Task: estimate the r2SCAN result for interstitial Au ($\mathrm{Au_{i}}$) diffusion in low quartz (SiO$_2$) (path: the lowest for long-range travel along one line, charge +1) (remark: not checked against measurements).
Answer: diffusion barrier 0.23 eV

Task: estimate the ωB97M-V//ωB97X-D3(BJ) result for the gas-phase dissociation TaCl3(OMe)⁻ → TaCl2(OMe)⁻ + Cl (remark: not checked against measurements; spin-contaminated).
Answer: dissociation energy at 0 K 5.10 eV